First-principles data

Calculations on tetragonal Sc5CoGa4 (P4/mmm) (under biaxial strain of -3% in the (001) plane) with PBEsol yield a D(E) averaged from about 0.2 eV below to about 0.2 eV above EF of 0.484 states/eV per atom, a spin polarization near the Fermi level of 0.17 %, a largest local spin magnetic moment μ_spin of 0.707 Bohr magnetons, an E_MCA (positive: easy axis, negative: easy plane) of 0.000 meV atom⁻¹, a magnetocrystalline anisotropy energy density (positive for an easy axis) of -0.002 MJ/m³ and an element-resolved orbital moment for the most magnetic element of 0.031 Bohr magnetons.
With optB86b-vdW, we obtain for TiFePd2 (I4/mmm) a D(E) averaged from about 0.2 eV below to about 0.2 eV above EF of 0.719 states/eV per atom, a Fermi-surface average of vF of 3.519 10⁵ m/s, a spin polarization near the Fermi level of -46.21 % and a largest local spin magnetic moment μ_spin of 2.537 Bohr magnetons.
With r²SCAN, we obtain for hexagonal CrMoRu6 (P-6m2) (uniaxial strain ε = +2% along [11-20]) a D(E) averaged from about 0.2 eV below to about 0.2 eV above EF of 1.050 states/eV per atom, an energy difference ΔE with respect to the unstrained lattice of 6.858 meV atom⁻¹ and a uniaxial stress σ (positive in tension) of 7.752 GPa.
Calculations on orthorhombic Sc4GeSe3 (Cmmm) with MVS yield a D(E) averaged from about 0.2 eV below to about 0.2 eV above EF of 0.421 states/eV per atom.
Calculations on hexagonal FeMg6Ge2 (P-62m) ((11-20) plane strained biaxially by -4.5%, remaining dimensions unchanged) with HSE06 yield a D(E) averaged from about 0.2 eV below to about 0.2 eV above EF of 0.252 states/eV per atom, a spin polarization near the Fermi level of -21.12 % and a largest local spin magnetic moment μ_spin of 3.013 Bohr magnetons.
Calculations on tetragonal CoAl2 (I4/mmm) with HSE06 yield a D(E) averaged from about 0.2 eV below to about 0.2 eV above EF of 0.305 states/eV per atom and a Fermi-surface average of vF of 5.009 10⁵ m/s.
With LDA, we obtain for hexagonal ZrO (P-62m) (+1% biaxial strain in the (0001) plane) a D(E) averaged from about 0.2 eV below to about 0.2 eV above EF of 0.073 states/eV per atom.
Calculations on Mn7Cr (I4/mmm) with r2SCAN+rVV10 (remark: doubtful) yield a D(E) averaged from about 0.2 eV below to about 0.2 eV above EF of 0.836 states/eV per atom, a spin polarization near the Fermi level of -45.66 % and a largest local spin magnetic moment μ_spin of 4.030 Bohr magnetons.
Calculations on rhombohedral Y4PdAu2Zn (R-3m) with r²SCAN yield a D(E) averaged from about 0.2 eV below to about 0.2 eV above EF of 0.533 states/eV per atom, a VRH shear modulus G of 34.51 GPa, an E_Hill of 91.51 GPa, a second-order elastic constant C11 of 133.3 GPa, a second-order elastic constant C12 of 66.87 GPa and a second-order elastic constant C13 of 62.30 GPa.
Calculations on tetragonal SrPd2SnP (I4mm) (under biaxial strain of +2.4% in the (001) plane) with vdW-DF3-opt1 yield a D(E) averaged from about 0.2 eV below to about 0.2 eV above EF of 0.424 states/eV per atom.
With HSE06, we obtain for rhombohedral In2Al3N3P2 (R3m) a D(E) averaged from about 0.2 eV below to about 0.2 eV above EF of 0.055 states/eV per atom.
With PBEsol+SOC, we obtain for trigonal Ni2Cu (P-3m1) a D(E) averaged from about 0.2 eV below to about 0.2 eV above EF of 1.342 states/eV per atom, a largest local spin magnetic moment μ_spin of 0.442 Bohr magnetons and a max. abs. orbital moment on a single atom of 0.038 Bohr magnetons.
With PBEsol, we obtain for rhombohedral Ta2Mn3Ge (R-3m) (parallel spins) a D(E) averaged from about 0.2 eV below to about 0.2 eV above EF of 0.925 states/eV per atom, a spin polarization near the Fermi level of 58.02 % and a largest local spin magnetic moment μ_spin of 1.087 Bohr magnetons.
With PBEsol, we obtain for cubic CrMn2Pd (Fm-3m) (remark: doubtful) a D(E) averaged from about 0.2 eV below to about 0.2 eV above EF of 1.147 states/eV per atom, a Fermi-surface average of vF of 2.623 10⁵ m/s, a spin polarization near the Fermi level of -6.32 % and a largest local spin magnetic moment μ_spin of 3.224 Bohr magnetons.
With WC, we obtain for orthorhombic Hf3AlN2 (Immm) a D(E) averaged from about 0.2 eV below to about 0.2 eV above EF of 0.295 states/eV per atom.
Calculations on hexagonal BeAl2P2 (P63/mmc) with r²SCAN yield a D(E) averaged from about 0.2 eV below to about 0.2 eV above EF of 0.072 states/eV per atom.
With r²SCAN, we obtain for monoclinic ordered Pt2Al2.5In0.5 (Cm) a D(E) averaged from about 0.2 eV below to about 0.2 eV above EF of 0.167 states/eV per atom.
With WC, we obtain for Fe3NiN4 (P-43m) a D(E) averaged from about 0.2 eV below to about 0.2 eV above EF of 0.601 states/eV per atom.
Calculations on Y2AgCd (P4/mmm) (+2.4% biaxial strain in the (001) plane) with PBEsol yield a D(E) averaged from about 0.2 eV below to about 0.2 eV above EF of 0.948 states/eV per atom, a Fermi-surface average of vF of 2.949 10⁵ m/s and a ⟨σ∥⟩ (tension positive) of 1.865 GPa.
Calculations on tetragonal PdCuSb4 (P4/mmm) with LDA yield a D(E) averaged from about 0.2 eV below to about 0.2 eV above EF of 0.403 states/eV per atom.
With mBEEF, we obtain for cubic Ca8Pd (Fm-3m) (remark: doubtful) a D(E) averaged from about 0.2 eV below to about 0.2 eV above EF of 0.782 states/eV per atom.
Calculations on hexagonal TaAu5 (P-62m) with HSE06 yield a D(E) averaged from about 0.2 eV below to about 0.2 eV above EF of 0.275 states/eV per atom.
Calculations on Rb2PdPtO4 (Amm2) (+1.2% biaxial strain in the (100) plane) with LDA yield a D(E) averaged from about 0.2 eV below to about 0.2 eV above EF of 0.738 states/eV per atom, an energy difference ΔE with respect to the unstrained lattice of 1.209 meV atom⁻¹ and a ⟨σ∥⟩ (tension positive) of 0.853 GPa.
With PBEsol, we obtain for orthorhombic Cu4Zn3 (Immm) (under 7.5 GPa) a D(E) averaged from about 0.2 eV below to about 0.2 eV above EF of 0.259 states/eV per atom.